DFT results

DFT (r2SCAN) predicts that the (001) surface plane of Mg1 Pt1 Sc1 (#62) (12.4 Å slab) has a surface energy per unit area of 1.32 J/m^2. hybrid DFT (HSE06) gives a V_Si^{0} center in Ba1 Cu1 Si1 (#198) (24-atom simulation cell, with respect to the elemental phases) (remark: doubtful: it includes the strain energy of another functional's geometry) an E_form of 0.95 eV. hybrid DFT (HSE06) gives the (110) surface plane of Ca1 Ge1 Sr1 (#216) (10.4 Å slab) a calculated smallest direct gap of 0.806 eV. DFT (r2SCAN) gives a Sn_Ga center in Al2 Ga1 In1 P4 (#17) (1 of 4 replaced) a lattice parameter a of 5.624 Å, a lattice constant b of 11.14 Å, a c-axis lattice parameter of 5.621 Å, a mean distance between the dopant and its 4 nearest neighbours of 2.544 Å and a ΔV_atom/V_atom of 1.599 %. DFT (PBEsol) predicts that a Ta_Sn center in chalcopyrite zinc tin antimonide (1 of 8 replaced) has a calculated highest occupied to lowest unoccupied eigenvalue gap of 0.000 eV. DFT (r2SCAN) gives the (100) surface plane of Au1 K1 Te2 (#127) (12.1 Å slab) an ionisation energy of 5.29 eV. DFT (r2SCAN) predicts that a Ti_Hf center (3-fold site) in ordered Hf2Se0.5S0.5 (#187) (1 of 16 replaced) has a ΔE_sub of 0.27 eV. DFT (PBEsol) predicts that a V_Hg^{0} center in Hg1 S3 Te1 Zn3 (#8) (32-atom simulation cell, with respect to the elemental phases) (remark: doubtful) has an E_form of 0.28 eV. WC predicts that an Al_Cu^{0} center (next to 4 Al, 6 Cu and 2 Ni) in Al2 Cu5 Ni1 (#123) (supercell size: 32 atoms) has a mean density of states in a window of roughly ±0.4 eV centred on E_F of 0.336 states/eV per atom. DFT (PBEsol) gives Co3 Ir2 Rh1 (#156) a bulk modulus B_0 of 285 GPa. hybrid DFT (HSE06) gives the (010) surface plane of Co1 Ga4 Ir1 Sc2 (#38) (6.1 Å slab) (remark: doubtful: it includes the strain energy of another functional's geometry) a surface energy per unit area of 1.73 J/m^2. MACE-MPA-0 (machine-learned potential) gives Cu4 La3 Pt2 (#12) a VRH shear modulus G of 16.54 GPa, an E_VRH of 46.16 GPa, a Poisson's ratio ν_H in the Hill approximation of 0.396, a polycrystalline longitudinal elastic wave velocity v_l of 3.246 km s⁻¹, an isotropic aggregate V_S of 1.349 km s⁻¹ and a θ_D from elastic constants of 163.3 K. HSE03 gives the (11-20) surface plane of Co1 Cu5 Sn6 (#148) (3.5 Å slab) (remark: doubtful) a workfunction of 4.31 eV. DFT (PBEsol) gives tetragonal germanium disulfide (#122) a bulk modulus B_0 of 21 GPa. Experimentally, GeS2 (amorphous) has a bulk modulus of 13.5 GPa. TM predicts that O6 Sr2 Ta1 Zr1 (#2) has a mean density of states in a window of roughly ±0.4 eV centred on E_F of 0.229 states/eV per atom. hybrid DFT (HSE06) gives a Ga_Mg center (site 1 of 2) in Hf1 Mg2 N4 Zr1 (#10) (1 of 8 replaced) a calculated largest eigenvalue gap in the neighborhood of the Fermi level of 1.881 eV and a calculated highest occupied to lowest unoccupied eigenvalue gap of 0.000 eV.